First-principles data

Within DFT-r2SCAN, In2AlP2Sb (space group I-4m2) (remark: without LO-TO splitting) is found to have a highest zone-center phonon frequency of 379 cm⁻¹. Within r2SCAN+D3(BJ), α-SnO (remark: without LO-TO splitting) is found to have a highest zone-center phonon frequency of 479 cm⁻¹. tetragonal PbSrHf$_{2}$O$_{6}$ (space group P4/mmm, No. 123) was studied in DFT-PBEsol (remark: without LO-TO splitting), where its highest zone-center phonon frequency equals 789 cm⁻¹. monoclinic WMo$_{3}$S$_{5}$Se$_{3}$ (space group Pm, No. 6) (applied [010]–[001] shear of +2.25%) was studied in PBE+D3(BJ) (remark: without LO-TO splitting), where its highest zone-center phonon frequency equals 448 cm⁻¹.